ωB97M-V/C-PCM//B3LYP-D4 gives the aqueous oxidation of the Si-H bond of SiH-H on an edge of a ten-atom cage cut from silicon and capped with H, as on a (100) face (a cluster model of silicon) by ClO⁻ (3 further explicit waters, etchant at 1 mol/L, multistep oxidation) (remark: this method missed its lab check; only the oxidant's O transfer was searched, and its Cl transfer may be much faster) a Gibbs energy barrier at 25 °C (largest rise from the reactants or any minimum reached first) of 88.8 kJ/mol and a log10 of the Eyring rate per bond in s⁻¹ (25 °C, 1 mol/L of etchant) of -2.8.
r²SCAN predicts that the Ti-Cl complex (substitutional Ti and off-center substitutional Cl on two Ru sites) in Ru (ruthenium) (No. 194) (96-site supercell, 2.29 Å apart, on lattice sites 2.71 Å apart, sharing 4 host neighbours, Cl beside 6 Ru) has a change in the relaxation volume on pairing of -0.6 Å³, a largest displacement of a host atom of 0.10 Å, a Bader charge of Ti of 1.41 e, a shortest Ti-Ru distance of 2.59 Å, a displacement of Ti off the lattice site of 0.17 Å and a Bader charge of Cl of -0.59 e.
PBEsol ΔSCF on r²SCAN+rVV10 geometries gives a C atom (in C4H12NSi; bonded to 2 H, N and C; one of 2 alike) of the adsorbed product of the step SiH2(NEt2)2 → SiH2(NEt2)* + NEt2* on clean Ge(100)-p(2×2) with buckled dimers (coverage = 0.78/nm2) (remark: its lab check passed, but had no case like this; the product may have lower forms) a core-level C 1s binding energy (from the vacuum level of the adsorbate-free surface, calibrated to one measured line) of 290.29 eV.
r²SCAN gives an In atom (bonded to 6 O at 2.07 to 2.29 Å) in amorphous In-Zn mixed oxide with a molar In-to-Zn ratio of 5:1 (defect-free quenched configuration #6) (remark: such values missed their lab check, which had only other elements; a learned potential made the glass; the sign means little, as η is near 1) a quadrupole coupling C_Q of ¹¹⁵In of 248 MHz and a field-gradient asymmetry η of 0.99.
PBEsol on r²SCAN+rVV10 geometries predicts that the Ti-site Fe dopant–oxygen vacancy complex at the 180° (100) domain wall in tetragonal BaTiO3 (coherently strained to SrTiO3 in the ab plane, complex in the +1 charge state occupying (0.5, 0.5, 0.5) and (0.5, 0, 0.5) of the nonpolar parent structure, one every 65 Å² of wall, wall moves with no bowing or kinks allowed) (remark: not checked against measurements; sensitive to the k-mesh) has a barrier for the same area of wall without the defect of 0.307 eV.
r²SCAN+rVV10//rev-vdW-DF2 predicts that the decomposition of adsorbed Mo(NH)I to adsorbed MoI and NH over the Mo/N-terminated (001) surface of β-Mo2N (remark: this method puts whole depositions too far uphill; the program warned about an electronic state) has a reaction energy (each species adsorbed separately) of 0.59 eV.
r²SCAN+rVV10 gives the etch step *Al + *OH + HF(g) + H2O(g) → *Al-F + H2O(g) + H2O(g) (HF turning OH into H2O, with H2O as the proton's relay) on hydroxylated (1-102) surface of α-Al2O3, with terminal and bridging OH at 4.1 and 4.1 nm⁻² respectively (1.22 nm² supercell) a length of the new Al-F bond in the product of 1.73 Å.
PBEsol ΔSCF on HSE06 geometries predicts that a Si atom (bonded to 1 H at 1.47 Å, 2 O at 1.63 to 1.64 Å and 1 N at 1.72 Å; bonded to the added H; 1.8 Å into the amorphous SiO2 from the interface at the Si face (0001) of 4H-SiC) at an O vacancy with added H (charge -1; 1.6 Å into the amorphous SiO2 from the interface at the Si face (0001) of 4H-SiC) in a stack of nitrogen-containing SiO2 on the ±(0001) surfaces of 4H-SiC (remark: atoms' shifts narrowly missed their lab check; one small model of the interface; a lower structure may be missing; the frozen core made Si's shifts 12% too large in test molecules) has a core-level Si 2p binding-energy shift (relative to the same atom without the defect) of -1.01 eV, an initial-state part of the Si 2p shift (relative to the same atom without the defect) of -0.91 eV and a final-state (screening) part of the Si 2p shift (relative to the same atom without the defect) of -0.10 eV.